Simulation summary

We ran r2SCAN on melilite-type Ba$_2$CdGe$_2$O$_7$ and found that its volume is 17.4 Å³/atom.

When cuprite (cuprous oxide) (+3% strain along [111], no Poisson relaxation) is calculated with r2SCAN, the theoretical band gap is 0.72 eV. Measurements on unstrained Cu2O (Pn-3m) find a band gap of 2.02 eV.

When D019 YAl3 [P63/mmc] (-1.2% biaxial strain in the (0001) plane) is calculated with LDA, the density of states within about 0.2 eV of the Fermi level is 0.395 states/eV per atom and the mean in-plane stress, positive in tension is -2.015 GPa.

When TaMo$_3$S$_8$ [Pmm2] (under uniaxial strain of -0.8% in the [001] direction) is calculated with r2SCAN+D3(BJ), the density of states within about 0.4 eV of the Fermi level is 0.211 states/eV per atom, the energy relative to the unstrained cell is 0.839 meV/atom and the uniaxial stress, positive in tension is -1.709 GPa.

When strontium titanate [P4mm] (20 GPa) is calculated with GW (G0W0 from LDA), the theoretical band gap is 3.63 eV. Experimentally, SrTiO3 (perovskite) at ambient pressure has a band gap of 3.2 eV (approximate value).

When hexagonal La2O3 [P-3m1] (+1.5% biaxial strain in the (0001) plane) is calculated with revPBE, the lowest optical phonon at the zone centre (negative if imaginary) is 93.25 cm⁻¹, the mean electronic relative permittivity is 4.746, the long-wavelength refractive index (mean over directions) is 2.179 and the birefringence (extraordinary less ordinary index) is -0.017. Measurements on unstrained La2O3 (P-3m1) find an electronic permittivity of 4 (refractive index squared) and a refractive index of 1.89 (at 2000 nm).

When Mn4Sn2P [I4/mcm] is calculated with PBE, the volume is 15.3 Å³/atom.

When Mg2HfSnO6 [P4/mmm] is calculated with PBE, the hole mass (harmonic mean over directions) is 1.636 m_e.